PET-OMat-S (machine-learned potential) gives orthorhombic Rb2Cu2HfS4 (C222) a bulk modulus K of 29 GPa. MACE-MPA-0 (machine-learned potential) gives tetragonal NbAu3 (P4/nmm) (remark: doubtful: the cell is unstable against strain in DFT) a bulk modulus K of 138 GPa. PET-OMat-S (machine-learned potential) gives YNb2Ru3 (P4/mmm) a bulk modulus K of 148 GPa. GGA-PBEsol gives hexagonal ScGaAl (P-6m2) a bulk modulus K of 91 GPa. SevenNet-0 (machine-learned potential) gives orthorhombic Au3Pd2 (Immm) a bulk modulus K of 144 GPa. MACE-MPA-0 (machine-learned potential) gives orthorhombic InGa2BAs4 (Pmm2) a bulk modulus K of 67 GPa. PET-OMAD-S (machine-learned potential) predicts that monoclinic InAl3As4 (Pm) has a bulk modulus K of 63 GPa. SevenNet-l3i5 (machine-learned potential) gives triclinic CdZnSi2SbP3 (P1) a bulk modulus K of 64 GPa.